{"compound": "PtTa", "space_group": "Pmma", "method": "DFT-HSE06", "compression modulus [GPa]": 268}
{"compound": "AsO4Sc", "space_group": "P2/c", "method": "DFT-PBEsol", "compression modulus [GPa]": 181}
{"compound": "GaLaSe2", "space_group": "P21", "method": "HISS+SOC", "compression modulus [GPa]": 56}
{"compound": "OsRu3Se8", "space_group": "R-3", "method": "DFT-PBEsol", "compression modulus [GPa]": 165}
{"compound": "CdLi2SSeSnTe2", "space_group": "Cm", "method": "DFT-PBEsol", "compression modulus [GPa]": 31}
{"compound": "CaPRu2Si", "space_group": "I4mm", "method": "DFT-PBEsol", "compression modulus [GPa]": 136}
{"compound": "Al3As2Ga3P4", "space_group": "Pmm2", "method": "PET-MAD-S 1.6 (machine-learned potential)", "compression modulus [GPa]": 74}
{"compound": "SnHgSe2", "space_group": "P63mc", "method": "DFT (LDA)", "compression modulus [GPa]": 35}
{"compound": "CN4V2Zr3", "space_group": "P3m1", "method": "PET-OMat-S (machine-learned potential)", "compression modulus [GPa]": 242}
{"compound": "GeNbSi3W", "space_group": "Cm", "method": "DFT-PBEsol", "compression modulus [GPa]": 197}
{"compound": "EuLiSF", "space_group": "P4/nmm", "method": "DFT-PBEsol", "compression modulus [GPa]": 57}
{"compound": "HfRh2Ta", "space_group": "P-1", "method": "PET-OMat-S (machine-learned potential)", "compression modulus [GPa]": 196}
{"compound": "KBSiS4", "space_group": "I-4", "method": "SevenNet-l3i5 (machine-learned potential)", "compression modulus [GPa]": 40}
{"compound": "CuHfMgZn", "space_group": "F-43m", "method": "SevenNet-l3i5 (machine-learned potential)", "compression modulus [GPa]": 104}
{"compound": "GePd2Y2", "space_group": "Immm", "method": "DFT-PBEsol", "compression modulus [GPa]": 110}
{"compound": "ordered Zn0.5Cd0.5S0.25Te0.75", "space_group": "C2", "method": "PET-MAD-S 1.6 (machine-learned potential)", "compression modulus [GPa]": 47}
{"compound": "ordered Sr0.8Ba0.2S", "space_group": "I4/mmm", "method": "DFT-HSE06", "compression modulus [GPa]": 49}
{"compound": "HfPRh", "space_group": "P-62m", "method": "MACE-MPA-0 (machine-learned potential)", "compression modulus [GPa]": 186}
{"compound": "InAlSb2", "space_group": "Pmm2", "method": "PET-OMAD-S (machine-learned potential)", "compression modulus [GPa]": 46}
{"compound": "Ti3Se2", "space_group": "I4/mmm", "method": "rVV10", "compression modulus [GPa]": 58}
{"compound": "Cd8S2Te3Se3", "space_group": "P1", "method": "Stillinger-Weber (force field)", "compression modulus [GPa]": 50}
{"compound": "TiIrZnAl", "space_group": "F-43m", "method": "DFT-PBEsol", "compression modulus [GPa]": 184}
{"compound": "AlHfInTa", "space_group": "P4mm", "method": "DFT-PBEsol", "compression modulus [GPa]": 132}
{"compound": "Cu2Ga2MgS5", "space_group": "Cm", "method": "DFT-PBEsol", "compression modulus [GPa]": 79}